HSE06 hybrid DFT gives LaYAl2O6 (R32) (-2.4% uniaxial strain along [0001]) a computed VBM–CBM gap of 6.15 eV.
r2SCAN meta-GGA gives KTiPI (R3m) a computed VBM–CBM gap of 0.00 eV.
HSE06@PBE gives a 2D form of GeSb2Te4 (GST124) a computed VBM–CBM gap of 0.71 eV.
BLYP predicts that La2Sb (I4/mmm, tetragonal) (under biaxial strain of +1% in the (001) plane) has a computed VBM–CBM gap of 0.00 eV. In experiments on unstrained La2Sb (I4/mmm), the band gap is 0 eV (a metal, no gap).
r2SCAN meta-GGA gives zinc-blende mercuric telluride ([001] axis strained uniaxially by +1.6%) a computed VBM–CBM gap of 0.00 eV. Experimentally, unstrained HgTe (zincblende, F-43m) has a band gap of 0.0 eV (298 K, zero-gap, direct).
r2SCAN meta-GGA predicts that CaCdMn2Bi4 (Pmm2, orthorhombic) has a computed VBM–CBM gap of 0.00 eV.
vdW-DF2 predicts that Sn4AsF4Cl (Cm, monoclinic) (biaxially strained by +3% in the (010) plane, cell otherwise fixed) has a computed VBM–CBM gap of 0.58 eV.
PBE0@PBE predicts that 6H-silicon carbide (P63mc, hexagonal) (under biaxial strain of +2.4% in the (11-20) plane) has a computed VBM–CBM gap of 3.34 eV. In experiments on unstrained SiC (6H, P63mc), the band gap is 2.86 eV (298 K, indirect).
DFT (PBEsol) predicts that ordered ZnSe0.5Te0.5 (Pm, monoclinic) (under biaxial strain of -2.25% in the (001) plane) has a computed VBM–CBM gap of 0.95 eV. Experimentally, unstrained ZnSe0.5Te0.5 (alloy, F-43m) has a band gap of 2.3 eV.
GW (G0W0 from PBE) gives ordered In0.5Al0.5P (P-4m2, tetragonal) (under biaxial strain of +1% in the (001) plane) a computed VBM–CBM gap of 2.00 eV. Measurements on In0.5Al0.5P (alloy, F-43m) find a smallest direct gap of 2.61 eV (film, 6e+17 carriers per cm³, p-type cladding layer in laser structure, photoreflectance).
DFT (PBE) predicts that Fe5CoB6 (Amm2, orthorhombic) (biaxially strained by +3.6% in the (100) plane, cell otherwise fixed) has a computed VBM–CBM gap of 0.00 eV.
r2SCAN+D3(BJ) predicts that GaB5N6 (P-62m, hexagonal) (keeping the InB5N6 lattice) has a computed VBM–CBM gap of 4.31 eV.
HSE06@PBE predicts that W4SeTe7 (P3m1) (-1% uniaxial strain along [1-100]) has a computed VBM–CBM gap of 0.99 eV.
WC gives Ga2InN3 (R3, rhombohedral) a computed VBM–CBM gap of 0.83 eV.
DFT (PBEsol) predicts that LiSr2CBr (P4/mmm, tetragonal) has a computed VBM–CBM gap of 0.00 eV.
DFT-LDA predicts that ordered In0.5Ga0.5P0.5As0.5 (Cm, monoclinic) has a computed VBM–CBM gap of 0.35 eV.